DFT results

At the HSE06 ΔSCF on r²SCAN+rVV10 geometries level, an O atom (bonded to H and C) of intact adsorbed EtCOOH on bare (100)-oriented silicon surface with asymmetric dimers in a primitive (2×2) pattern (θ = 0.85 nm⁻²) (remark: not checked against measurements) shows a core-level O 1s binding-energy shift (relative to O bonded to H and C in gaseous EtCOOH) of -2.89 eV.
At the LAK ΔSCF on r²SCAN geometries level, an O atom (bonded to 4 Hf at 2.18 to 2.65 Å; 2.1 Å from the defect's centre; 3.8 Å into the monoclinic HfO2(010) from the electrode's outer plane) at interstitial H (1.7 Å into the monoclinic HfO2(010) from the electrode's outer plane) in a stack of monoclinic HfO2(010) between TiN(001) electrodes (remark: atoms' shifts narrowly missed their lab check; one small model of the interface; the stack has a lower, rebuilt form; includes a wider rearrangement of the stack; atoms move off their sites; the shift's zero is unsure by a few tenths of an eV) shows an O 1s core-level shift relative to the mean binding energy 3 to 5.5 Å from the metal in defect-free monoclinic HfO₂(010) of -0.50 eV.
According to PBEsol ΔSCF on HSE06+D3(BJ) geometries, an O atom (bonded to 2 Hf at 1.89 to 2.07 Å with an angle of 144°; 0.0 Å from the defect's centre; 2.0 Å into the amorphous HfO2 from the interface) at an O dangling bond (backed by one Hf) (charge -1; 2.0 Å into the amorphous HfO2 from the interface) in a stack of a-HfO₂/ML-MoS₂ (remark: atoms' shifts narrowly missed their lab check; one small model of the interface) has an O 1s core-electron binding energy shift (ΔCEBE), zeroed at the interior average of the amorphous HfO₂ film without the defect of -1.34 eV, an oxygen 1s chemical shift excluding final-state screening, referred to the average photoemission line inside the amorphous HfO₂ film without the defect of -1.24 eV and a total minus initial-state O 1s BE shift, both measured from the mean line inside the amorphous HfO₂ with the defect absent of -0.10 eV.
According to PBEsol ΔSCF on r²SCAN geometries, Hᵢ in alpha-Al₂O₃ (charge -1, atom: O with 4 Al at 1.84 to 2.16 Å, 3.5 Å from the defect) (remark: such values missed their lab check) has an O 1s XPS chemical shift relative to the defect-free host of -0.59 eV.
At the r²SCAN ΔSCF level, Zr on In's site next to a vacancy of In in bixbyite In2O3 [Ia-3] (charge -2, on the In site with 6 O at 2.18 Å and the In site with 6 O at 2.13 to 2.23 Å, atom: O with 3 In at 2.04 to 2.13 Å, 2.5 Å from the defect) (remark: such values missed their lab check) shows an O 1s XPS chemical shift relative to the defect-free host of -1.50 eV, an initial-state term of ΔE_B(O 1s) (defective minus perfect crystal) of -1.59 eV and a core-hole screening component of the oxygen 1s XPS chemical shift vs. the defect-free crystal of 0.09 eV.
According to HSE06 ΔSCF on r²SCAN geometries, a hydroxyl's O at interstitial H (charge +1) in amorphous InGaZnO4 (cooled at 3 K/ps) (remark: a learned potential made the glass; without the cell's charged background, about 0.2 eV higher per unit of positive charge; some sites include a lasting rearrangement of the glass) has a mean O 1s binding energy of 26 sites minus that of all O atoms in the defect-free film of 1.28 eV, a lowest O 1s core-level shift among 26 sites, relative to the mean O 1s binding energy of the defect-free film of 0.75 eV, a ΔBE(O 1s) relative to the O mean in the defect-free film (max of 26 sites) of 1.85 eV, an O 1s core-level shift (CLS) from the mean O 1s binding energy of the defect-free film, averaged over the 4 sites with 2 In and 1 Zn nearest neighbours of 1.55 eV, an O 1s core-level shift (CLS) from the mean O 1s binding energy of the defect-free film, averaged over the 3 sites with 1 In and 1 Ga nearest neighbours of 1.18 eV and a mean O 1s binding energy of the 3 sites bound to 1 In, 1 Ga and 1 Zn minus that of all O atoms in the defect-free film of 1.15 eV.
At the HSE06 ΔSCF on r²SCAN+rVV10 geometries level, an O atom (in CO2; bonded to C, and to Hf of the surface) of reacted CO2 (turned into CHO3 (with OH from the slab, on Hf)) on amorphous HfO₂ with a surface OH density of 6.7 nm⁻² (θ = 0.84 nm⁻²) (remark: not checked against measurements; one small patch, and a learned potential made the glass; other products may be lower) shows an O 1s binding energy minus that of O bonded to C in gaseous CO₂ of -5.16 eV.
According to HSE06 ΔSCF on r²SCAN geometries, an O atom (neighbours Ga at 1.87 Å (which has 4 O), Ga at 1.88 Å (4 O), Zn at 2.07 Å (4 O); 3.44 Å from the defect) at interstitial H (charge -1; as H on metal; nearest metals Zn at 1.6 Å, Ga at 2.4 Å, Zn at 2.8 Å, Zn at 2.9 Å and Zn at 3.0 Å) in amorphous In-Ga-Zn oxide (In:Ga:Zn = 1:3:6) (remark: not checked against measurements; a learned potential made the glass; usually not the lowest form at this charge; without the cell's charged background, about 0.2 eV higher per unit of positive charge) has an O 1s core-level binding energy shift relative to the O average in the defect-free film of 0.42 eV.
According to PBEsol ΔSCF on r²SCAN+rVV10 geometries, an O atom (in a molecule with no bond to the surface; bonded to C and Si; accepting an H bond from O) of intact adsorbed SiMe3(OMe) on (101) surface of α-cristobalite SiO₂ with a single-silanol density of 4.9 nm⁻² (θ = 0.61 nm⁻²) (remark: not checked against measurements) has a core-level O 1s binding-energy shift (relative to O bonded to C and Si in gaseous SiMe3(OMe)) of 0.42 eV.
At the r²SCAN ΔSCF on HSE06 geometries level, an O atom (bonded to 2 Al at 1.78 to 1.90 Å and 1 In at 2.05 Å; 4.7 Å from the defect's centre; 1.4 Å into the amorphous Al2O3 from the interface) at an O vacancy (charge 0; 4.5 Å into the amorphous Al2O3 from the interface) in a stack of Al2O3 on cation-terminated In0.5Ga0.5As(001) (remark: atoms' shifts narrowly missed their lab check; one small model of the interface; the alloy is an ordered stand-in) shows a ΔE_B(O 1s) relative to the same atom in the defect-free system of -0.04 eV.
At the r²SCAN ΔSCF level, an O atom (neighbours In at 2.17 Å (which has 6 O), In at 2.20 Å (3 O), In at 2.23 Å (6 O), In at 2.34 Å (6 O); 3.5 Å from the defect) at an O vacancy (charge 0; the missing O was bonded to 3 In; nearest metals In at 1.7 Å, In at 1.8 Å, In at 2.8 Å, In at 3.3 Å and In at 3.7 Å) in amorphous indium zinc oxide with an atomic In:Zn ratio of 2:1 (remark: not checked against measurements; a learned potential made the glass) shows an O 1s core-level binding energy shift relative to the O average in the defect-free film of -0.33 eV.
At the HSE06 ΔSCF level, an O atom (bonded to 2 Al at 1.87 to 1.89 Å and 2 Zr at 2.19 to 2.21 Å; 0.4 Å into the amorphous ZrO2 from the interface) in a stack of amorphous ZrO2 on amorphous Al2O3 (remark: atoms' shifts narrowly missed their lab check; one small model of the interface) shows an O 1s core-electron binding energy shift (ΔCEBE), with the a-ZrO₂ interior average set to zero of 0.60 eV.
At the PBEsol ΔSCF on HSE06 geometries level, an O atom (bonded to 1 H at 0.99 Å and 2 Si at 1.74 to 1.88 Å; bonded to the added H; 1.1 Å into the amorphous SiO2 from the interface) at interstitial H (charge +1; 1.3 Å into the amorphous SiO2 from the interface) in a stack of SiO₂/Si₀.₇₅Ge₀.₂₅(110) stack with the Si₀.₇₅Ge₀.₂₅ coherently strained to silicon (remark: atoms' shifts narrowly missed their lab check; one small model of the interface) shows a ΔE_B(O 1s) relative to the same atom in the defect-free system of 2.81 eV, an initial-state component of the O 1s CLS vs. the same atom in the defect-free cell of 2.71 eV and a screening part of the defect-induced O 1s core-level shift (same atom, with vs. without the defect) of 0.10 eV.
According to PBEsol ΔSCF on r²SCAN+rVV10 geometries, an O atom (bonded to H and C, and to Ti of the surface) of intact adsorbed MeOH on bare TiN(100) surface (θ = 0.86 nm⁻²) (remark: not checked against measurements) has a core-level O 1s binding-energy shift (relative to O bonded to H and C in gaseous MeOH, after adding the adsorbate-free surface's work function) of -1.95 eV.
According to PBEsol ΔSCF on HSE06 geometries, an O atom (bonded to 1 Ga at 1.81 Å, 1 Zn at 1.87 Å and 1 In at 2.15 Å; 4.9 Å from the defect's centre; 1.8 Å into the amorphous In3GaZn2O8 from the interface) at an O vacancy (charge 0; 0.1 Å into the amorphous In3GaZn2O8 from the interface) in a stack of amorphous Al2O3 on amorphous In3GaZn2O8 (remark: atoms' shifts narrowly missed their lab check; one small model of the interface; not converged with the cell's size) has an O 1s core-electron binding energy shift (ΔCEBE), zeroed at the interior average of the amorphous In₃GaZn₂O₈ film without the defect of -0.65 eV, an oxygen 1s chemical shift excluding final-state screening, referred to the average photoemission line inside the amorphous In₃GaZn₂O₈ film without the defect of -1.00 eV and a total minus initial-state O 1s BE shift, both measured from the mean line inside the amorphous In₃GaZn₂O₈ with the defect absent of 0.35 eV.
At the PBEsol ΔSCF on HSE06 geometries level, an O atom (bonded to 3 Al at 1.78 to 1.94 Å; 3.5 Å from the defect's centre; 3.7 Å into the amorphous Al2O3 from the interface) at an O vacancy (charge 0; 4.4 Å into the amorphous Al2O3 from the interface) in a stack of all-amorphous Al₂O₃-on-SiO₂ stack (remark: atoms' shifts narrowly missed their lab check; one small model of the interface; includes a wider rearrangement of the stack; atoms move off their sites) shows an O 1s core-electron binding energy shift (ΔCEBE), zeroed at the interior average of the amorphous Al₂O₃ film without the defect of 0.20 eV, an oxygen 1s chemical shift excluding final-state screening, referred to the average photoemission line inside the amorphous Al₂O₃ film without the defect of 0.30 eV and a total minus initial-state O 1s BE shift, both measured from the mean line inside the amorphous Al₂O₃ with the defect absent of -0.10 eV.
According to LAK ΔSCF on r²SCAN geometries, an O atom (neighbours In at 2.05 Å (which has 5 O), In at 2.10 Å (6 O), In at 2.12 Å (6 O)) in amorphous InGaZnO_x (In/Ga/Zn molar ratio 5/1/3) (pristine structure from quench run 3) (remark: not checked against measurements; a learned potential made the glass) has an O 1s core-level binding energy shift relative to the O average in the defect-free film of -0.54 eV.
According to r²SCAN ΔSCF, an O atom (neighbours Ga at 1.97 Å (which has 4 O), Ga at 2.00 Å (5 O), Ga at 2.03 Å (5 O), Ga at 2.24 Å (5 O)) in Ga₂O₃ (amorphous) (pristine structure from quench run 2) (remark: not checked against measurements; a learned potential made the glass) has an O 1s core-level binding energy shift relative to the O average in the defect-free film of 0.34 eV.
According to r²SCAN ΔSCF on HSE06 geometries, an O atom (bonded to 2 Si at 1.64 to 1.66 Å with an angle of 130°; 2.5 Å from the defect's centre; 0.9 Å into the amorphous SiO2 from the interface) at interstitial H (charge +1; 1.2 Å into the Si from the interface) in a stack of SiO₂ film on the Si(110) substrate (remark: atoms' shifts narrowly missed their lab check; one small model of the interface; includes a wider rearrangement of the stack) has a ΔE_B(O 1s) relative to the same atom in the defect-free system of 0.94 eV.
At the r²SCAN ΔSCF on r²SCAN+rVV10 geometries level, an O atom (in C4CrO4; bonded to C; O-C 1.15 Å; one of 3 alike) of reacted Cr(CO)6 (split into C4CrO4 (on Ir) and 2 × CO (on Ir)) on pristine iridium (111) substrate (θ = 0.98 nm⁻²) (remark: not checked against measurements; other products may be lower) shows an O 1s BE shift (after adding the work function of the surface without adsorbates, reference: O attached to C in Cr(CO)₆ vapor) of -2.63 eV, an initial-state term of ΔE_B(O 1s) relative to O attached to C in Cr(CO)₆ gas, after adding the work function Φ of the adsorbate-free surface of -0.19 eV and a final-state contribution to the O 1s core-level shift relative to O bonded to C in gas-phase Cr(CO)₆, with the work function of the adsorbate-free surface added of -2.44 eV.
At the LAK ΔSCF on r²SCAN geometries level, an O atom (neighbours In at 2.08 Å (which has 4 O), Zn at 2.09 Å (5 O), In at 2.11 Å (5 O), In at 2.52 Å (6 O)) in amorphous InGaZnO_x (In/Ga/Zn molar ratio 10/1/1) (pristine structure from quench run 3) (remark: not checked against measurements; a learned potential made the glass) shows an O 1s core-level binding energy shift relative to the O average in the defect-free film of 0.04 eV.
At the PBEsol ΔSCF on r²SCAN+rVV10 geometries level, an O atom (in C5H9O2; bonded to C, and to Zr of the surface; accepting an H bond from O; one of 2 alike) of reacted tBuCOOH (split into C5H9O2 (on Zr) and H (on O)) on hydroxyl-covered monoclinic ZrO₂(-111) with a bridging OH density of 4.5 × 10¹⁴ cm⁻² (θ = 0.75 nm⁻²) (remark: not checked against measurements; other products may be lower) shows a core-level O 1s binding-energy shift (relative to O bonded to C in gaseous tBuCOOH) of -1.36 eV.
According to r²SCAN ΔSCF on HSE06 geometries, an O atom (bonded to 1 H at 1.00 Å, 1 Zn at 1.87 Å and 1 In at 2.03 Å; bonded to the added H; 5.1 Å into the amorphous InGaZnO4 from the interface) at W on Ga's site with added H (charge +4; 5.9 Å into the amorphous InGaZnO4 from the interface) in a stack of a-SiO₂ on a-InGaZnO₄ (model 2) (remark: atoms' shifts narrowly missed their lab check; one small model of the interface; includes a wider rearrangement of the stack) has a ΔE_B(O 1s) relative to the same atom in the defect-free system of 2.05 eV.
According to r²SCAN ΔSCF on HSE06 geometries, an O atom (bonded to 3 Hf at 2.07 to 2.31 Å and 1 Ti at 2.67 Å; bonded to the added Ti; 1.6 Å into the amorphous HfO2 from the interface) at Ti on Hf's site (charge -4; spin moment 2 μB; at the interface) in a stack of all-amorphous HfO₂-on-SiO₂ stack (remark: atoms' shifts narrowly missed their lab check; one small model of the interface; the mean of any spin-split line; includes a wider rearrangement of the stack; atoms move off their sites) has a ΔE_B(O 1s) relative to the same atom in the defect-free system of -2.33 eV.
At the r²SCAN ΔSCF level, N on O's site in rutile GeO2 [P42/mnm] (charge -1, atom: O with 3 Ge at 1.85 to 1.91 Å, 2.5 Å from the defect) (remark: such values missed their lab check) shows an O 1s XPS chemical shift relative to the defect-free host of -0.74 eV, an initial-state term of ΔE_B(O 1s) (defective minus perfect crystal) of -0.71 eV and a core-hole screening component of the oxygen 1s XPS chemical shift vs. the defect-free crystal of -0.03 eV.
At the r²SCAN ΔSCF level, an O atom (bonded to 3 Ti at 2.10 to 2.40 Å and 2 Zr at 2.17 to 2.32 Å; 2.9 Å from the defect's centre; 1.5 Å outside the electrode's outer plane that the polarization points away from) at F on O's site (1.3 Å outside the electrode's outer plane that the polarization points away from) in a stack of TiN(111)/orthorhombic Hf₀.₅Zr₀.₅O₂/TiN(111) stack with 5.6 additional O atoms per nm² (remark: atoms' shifts narrowly missed their lab check; one small model of the interface; the oxide has a head-to-head domain wall; the shift's zero is unsure by a few tenths of an eV) shows a core-level O 1s binding-energy shift (relative to the mean line 3 to 5.5 Å from the metal in the orthorhombic Hf0.5Zr0.5O2 without the defect) of -0.33 eV.
According to PBEsol ΔSCF on r²SCAN geometries, the (In_Sn + Sb_Sn) complex in rutile SnO₂ [P4₂/mnm, tetragonal] (charge 0, atom: O with 1 Sb at 1.96 Å, 1 Sn at 2.06 Å and 1 In at 2.19 Å, 2.0 Å from the defect) (remark: such values missed their lab check) has an O 1s XPS chemical shift relative to the defect-free host of 0.05 eV.
At the HSE06 ΔSCF on r²SCAN geometries level, an O atom (neighbours In at 2.09 Å (which has 6 O), In at 2.14 Å (6 O), In at 2.15 Å (5 O), Zn at 2.15 Å (5 O)) in amorphous InGaZnO_x (In/Ga/Zn molar ratio 2/2/1) (pristine structure from quench run 2) (remark: not checked against measurements; a learned potential made the glass) shows an O 1s core-level binding energy shift relative to the O average in the defect-free film of -0.01 eV.